Simulation summary

Crystal	Symmetry	Functional	Result
SnRaK₂Po₄	I4̄2m	r²SCAN shifted to the HSE06 gap + spin-orbit coupling	refractive index at 589 nm (across c) 2.20; refractive index at 589 nm (along c) 2.32
Sr₂GeSe₃	C2/c	r²SCAN+rVV10	quadrupole coupling size (Ge) 47.6 MHz; highest NQR line (Ge) 7.92 MHz